First-principles data

orthorhombic Hf1 O2 in Pca21, titanium-hydrogen pair (Ti(Hf)–H(i)), charge -2, spin 1/2, about C1 symmetry, nucleus: Ti with 7 O at 2.08 to 2.47 Å, part of the defect and with the most spin; PBEsol on HSE06 geometries (remark: transition-metal guests' couplings missed their lab check; the electron may be partly the host's own; the orbital term is left out, and may be large); A_dip(⁴⁷Ti) (A∥ = A_iso + 2A_dip) 15.0 MHz
non-crystalline In-Ga oxide of metal composition In:Ga = 2:1, O atom (of a hydroxyl; neighbours Ga at 1.95 Å (which has 4 O), In at 2.33 Å (6 O), In at 2.34 Å (6 O); H at 0.978 Å; 0.98 Å from the defect) at an O vacancy holding two H (charge +2; as one H on metal and a hydroxyl; the missing O was bonded to 4 In; nearest metals In at 2.1 Å, In at 2.2 Å, In at 2.5 Å, In at 2.6 Å and Ga at 3.6 Å); HSE06 on r2SCAN geometries (remark: such values missed their lab check; a learned potential made the glass); ¹⁷O quadrupolar coupling constant C_Q -5.22 MHz; EFG asymmetry parameter η 0.62
α-quartz SiO2 in P3221, zirconium-zirconium pair (Zr(Si)–Zr(Si)), M_tot = 0 μ_B at q = 0, M_tot = 1 μ_B at q = -1, metastable state at q = -1; HISS (remark: the same atoms are lower as another defect; the pair isn't bound at some charges; such values missed their lab check); relaxation energy in charge state 0, from the equilibrium geometry of charge state -1 1.50 eV; relaxation energy in charge state -1, from the equilibrium geometry of charge state 0 1.33 eV
cubic Ta in Im-3m, Ag solute substituting for Ta at the 71° mixed dislocation with Burgers vector 1/2⟨111⟩, b = 1/2⟨111⟩, line direction ⟨111⟩, slip plane (110), defect spacing of 8.5 Å along the line; PBEsol; shortest bond length of Ag at the dislocation core 2.63 Å; net charge of Ag at the dislocation core from Löwdin population analysis 0.68 e; distance r from the core center, most stable site 1.4 Å; excess Voronoi volume of the lowest-energy site, evaluated in the undecorated dislocation core -4.4 %
zinc-blende InP, nitrogen-vacancy pair (N(P)–Vac(P)), charge 0, spin 1/2, about C1 symmetry, nucleus: In with 1 N at 2.23 Å and 3 P at 2.58 to 2.59 Å, 3.72 Å from the atom with the most spin; PBEsol on HSE06 geometries (remark: this charge is never the stable one; the isotropic part lacks core polarization); isotropic part of the ¹¹⁵In hyperfine interaction 228 MHz; axial component of the ¹¹⁵In hyperfine tensor, (A∥ − a_iso)/2 8.20 MHz
an O vacancy near the interface of amorphous Al2O3 on monolayer WSe2, 3.8 Å into the amorphous Al2O3 from interface 2, at a site bonded to 3 Al; HISS (remark: one site in one model; a metastable level in HSE06; a nearby site is lower; a lower state of another sort isn't counted; the same calculation in HSE06 missed its lab check); thermodynamic charge transition level ε(+1/0) relative to the valence band maximum of monolayer WSe2 1.60 eV
bare TiN(100) surface, ordered monolayer of the alcohol C8H18O (R-OH → RO* + ½ H2, R = octyl), 3.2 molecules/nm², 2 per cell; rev-vdW-DF2 (remark: this kind of calculation missed its lab check); monolayer thickness (top atom of the uncoated surface to top atom of the molecules, excluding H) 7.9 Å
clean Ge(100)-p(2×2) with buckled dimers, surface Ge atom (bonded to 3 Ge, and to Zr of the adsorbate; 0.4 Å below the adsorbate-free surface's top heavy atom; one of 2 alike) beside the adsorbed product of the step ZrCl4 → ZrCl3* + Cl*, surface coverage 0.78 nm⁻²; r2SCAN+rVV10 (remark: the product may have lower forms); min. Ge-Ge bond distance 2.42 Å; largest bond length d(Ge–Ge) 2.51 Å; interatomic distance of the Ge-Zr bond (substrate to adsorbate) 2.72 Å
the reaction CH3CH(CH3)OH* → CH3C(CH3)OH* + H* on Rh(111) precovered with 6.0 Cl per nm², 1.01 nm² cell; harmonic transition-state theory on r2SCAN+rVV10//rev-vdW-DF2 (remark: the same calculation in rev-vdW-DF2 missed its lab check on clean surfaces' barriers; the barrier may be too high, as the path starts above the reactants' lowest state; the barrier may be too low, as DFT didn't follow the whole path; any barrier to entering the layer is left out; the slab's lower magnetic state isn't used; may be too fast, as any rise to the separated fragments isn't counted); log10(sr) at 300 °C, with sr the reactive sticking coefficient without blocking by the layer -3.8
non-crystalline Ga-Zn oxide of metal composition Ga:Zn = 1:2, O atom (bonded to 1 Ga and 2 Zn; 3.15 Å from the defect) at an O vacancy with one H 3.9 Å away (charge -1; as H on metal; the missing O was bonded to 1 Ga and 3 Zn; the metals nearest to the vacant site are Zn at 1.5 Å, Zn at 1.6 Å, Zn at 1.8 Å, Zn at 2.0 Å and Zn at 3.3 Å); LAK on r2SCAN geometries (remark: such values missed their lab check; a learned potential made the glass; metals trap two of the electrons, and in HSE06 such forms are almost never as stable as charge +1; the sign means little, as η is near 1); ¹⁷O quadrupolar coupling constant C_Q -4.02 MHz
unmodified copper (110), ordered monolayer of the thiol C8H18S (R-SH → RS* + ½ H2, R = octyl), 5.58 molecules/nm², 1 per cell; r2SCAN+rVV10 on rev-vdW-DF2 geometries (remark: not checked against measurements); Φ_bare 4.55 eV
few-layer GaS (3 layers, stacking order AbbA-BccB-CaaC), atomic planes listed from the bottom, A/B/C for anions and a/b/c for cations; optB86b-vdW (remark: not checked against measurements; this method probably binds layers somewhat too strongly); binding energy per pair of adjacent layers 19.22 meV/Å²
α-Al2O3, magnesium interstitial (Mg(i)), q = +2; PBEsol (partly with r2SCAN force constants) + T-matrix (remark: not checked against measurements; the defect's scattering is probably a little low; a charged defect's resonance can depend on the cell's size); first (lowest) phonon-scattering resonance frequency, from phase shifts, whether sharp or broad 7.0 THz
F-covered GaAs(110) at a coverage of 13.3 F atoms/nm², starting from the clean surface, removal of one surface atom as GaF(g), periodic surface cell, 1.35 nm² in area; r2SCAN+rVV10 (remark: not checked against measurements; a rebuilt layer, which a real surface needn't reach; an upper bound); lowest removal energy found among the sites, with any ligands supplied by the surface 4.68 eV
gas-phase reaction Hf(MeCp)2(CH3)2 + cyclo[CH2SiH2CH2SiH2] → Hf(CH2SiH2CH2SiH2(cyclo[CHCHCHCHC(CH3)]))(MeCp)(CH3)2, second reactant: a molecular model of a carbosilane ring of two Si; surface modeled: a low-k organosilicate; ωB97X-D3(BJ); interatomic distance of the former Hf–C bond in the product 5.22 Å; residual Hf···C Mayer bond order in the product after cleavage of that bond 0.00; interatomic distance R(Hf-C) of the newly created bond in the product 2.23 Å; Mayer bond order of the new Hf-C bond in the product 0.92; interatomic distance R(Si-C) of the newly created bond in the product 1.90 Å; Mayer bond order of the new Si-C bond in the product 0.93
wurtzite GaN, lithium-scandium pair (Li(Ga)–Sc(Ga)), spin-polarized, total moment 1 μB at charge state -1 and 0 μB at charge state -2; r2SCAN; mass-weighted displacement ΔQ between charge states -1 and -2 1.29 amu^½ Å; ΔR_max between charge states -1 and -2 0.13 Å